GaAlPSb (space group P3m1), on the lattice of GaAlAsSb by PET-MAD-S 1.6 (machine-learned potential) -> bulk elastic modulus 47 GPa
FeCo₃ (space group No. 164), ordered P3̄m1 structure with 25% unlike-atom pairs by MACE-MPA-0 (machine-learned potential) -> bulk elastic modulus 150 GPa